* AuIO2Sr2 [R-3m, rhombohedral]: HSE06 calculated E_gap 3.57 eV
* M-carbon (C): GW (G₀W₀@PBE) calculated E_gap 4.87 eV; vs experiment: C (diamond, Fd-3m): band gap 5.4 eV (298 K)